DFT results

Crystal  Functional  Remark  Result
In(110) on an InSe(0001) [P-6m2] substrate  r2SCAN+rVV10  this method failed a lab check: work of separation  interface separation energy 0.31 J/m²
CrB4(101) on a Co2FeAl(100) substrate  r2SCAN+rVV10  -  interface separation energy 4.73 J/m²; closest atomic contact across the interface 1.97 angstrom; interfacial contact potential 1.07 eV
Ti5Si4(101) on a BP(110) substrate  r2SCAN+rVV10  this method failed a lab check: work of separation  interface separation energy 2.56 J/m²
Pm-3m RuAl(110) on R-3m As(0001)  r2SCAN+rVV10  -  interface separation energy 2.01 J/m²; closest atomic contact across the interface 2.37 angstrom; interfacial contact potential 0.40 eV
Ta2C(0001) on a MoSi2(001) substrate  r2SCAN+rVV10  -  interface separation energy 4.88 J/m²; closest atomic contact across the interface 2.40 angstrom; interfacial contact potential 0.47 eV
GeS(100) on a RbCaF3(100) substrate  r2SCAN+rVV10  -  interface separation energy 0.40 J/m²; closest atomic contact across the interface 2.82 angstrom; interface dipole potential 0.48 eV
FePd(001) on a TiAl(001) substrate  r2SCAN+rVV10  -  interface separation energy 5.39 J/m²; closest atomic contact across the interface 2.59 angstrom; interfacial contact potential -0.41 eV
HoTe(100) on a NdPt2(100) substrate  r2SCAN+rVV10  -  interface separation energy 1.91 J/m²; closest atomic contact across the interface 2.64 angstrom; interfacial contact potential -0.96 eV
Sr3V2O8(0001) on an AlAs(110) substrate  r2SCAN+rVV10  -  interface separation energy 0.72 J/m²; closest atomic contact across the interface 1.80 angstrom; interface dipole potential -2.94 eV
InGaAs2(112) [zincblende (110)] on a Bi2O2Se(103) substrate  r2SCAN+rVV10  -  interface separation energy 0.86 J/m²; closest atomic contact across the interface 1.90 angstrom; interface dipole potential 0.33 eV
R-3m Bi4Te3(10-11) on P4/nmm LaOCl(001)  r2SCAN+rVV10  -  interface separation energy 0.21 J/m²; closest atomic contact across the interface 3.22 angstrom; interface dipole potential -0.18 eV
VIr3(111) on a ThIr5(0001) substrate  r2SCAN+rVV10  -  interface separation energy 5.63 J/m²; closest atomic contact across the interface 2.65 angstrom; interfacial contact potential 0.07 eV
BaSrTi2O6(100) [perovskite (110)] on a BeTe(110) substrate  r2SCAN+rVV10  -  interface separation energy 1.46 J/m²; closest atomic contact across the interface 1.56 angstrom; interface dipole potential -2.06 eV
HoTl(110) on a BP(110) substrate  r2SCAN+rVV10  this method failed a lab check: work of separation  interface separation energy 2.12 J/m²
HoRh(110) on an AgSbF6(110) substrate  r2SCAN+rVV10  this method failed a lab check: work of separation  interface separation energy 3.35 J/m²
Fm-3m YSb(100) on P-3m1 Hf2N2S(0001)  r2SCAN+rVV10  this method failed a lab check: work of separation  interface separation energy 0.89 J/m²